Compound, Case, Method, Remark, Result
decomposition of SiCl₂N(CH₃)₂* into N(CH₃)₂* + SiCl₂* on the Si-terminated (021) facet of TiSi₂ in the C49 structure (cell axes a < c < b), -, harmonic transition-state theory on r²SCAN+rVV10//rev-vdW-DF2, "the same calculation in rev-vdW-DF2 missed its lab check on barriers; the barrier may be too low, as DFT didn't follow the whole path", "200 °C forward rate constant, log10(k/s⁻¹) 9.2; 300 °C forward rate constant, log10(k/s⁻¹) 9.9; 400 °C forward rate constant, log10(k/s⁻¹) 10.5; log10 k_b (s⁻¹ per site, unit coverages) at 300 °C 5.3"
gaseous Sc(OH), name: hydroxoscandium, binary-encounter-Bethe (BEB) theory on Hartree-Fock orbitals with an ωB97M-V threshold, not checked against measurements; its ionization threshold is unsure; Hartree-Fock's electronic state may differ from DFT's; spin-contaminated, Maxwell-averaged electron ionisation rate coefficient ⟨σv⟩ at T_e = 2 eV 2.6e-15 m³/s; Maxwell-averaged electron ionisation rate coefficient ⟨σv⟩ at T_e = 3 eV 9.7e-15 m³/s; Maxwell-averaged electron ionisation rate coefficient ⟨σv⟩ at T_e = 5 eV 3.1e-14 m³/s; Maxwell-averaged electron ionisation rate coefficient ⟨σv⟩ at T_e = 10 eV 8.9e-14 m³/s